Computed values

According to ωB97M-V//r2SCAN+rVV10, the etch step (*O)3Si(OH) + HF(g) + H2O(g) → (*O)2SiF(OH) + *OH + H2O(g) (HF breaking the Si-O back bond, with H2O as the proton's relay) on amorphous SiO₂ slab with an areal density of 4.1 OH per nm² (Si site, starting Si-O bonds (Å): 1.59, 1.61, 1.64, 1.65, cell 1.45 nm²) (remark: not checked against measurements; a better way to the gas may need less; one patch of a glass that a learned potential made; one site of one small amorphous model; the surface is metastable, as it has a lower form) has a desorption energy of the product molecule of 0.74 eV.
At the rev-vdW-DF2//r2SCAN+rVV10 level, the etch step *W + *OH + HF(g) → *W-F + H2O(g) (HF turning OH into H2O; once the site has reacted with 1 HF) on W(110), with half a layer of O in threefold hollows (2×1) (in-plane supercell area: 1.13 nm2) (remark: not checked against measurements; a better way to the gas may need less) shows a desorption energy of the product molecule of 0.98 eV.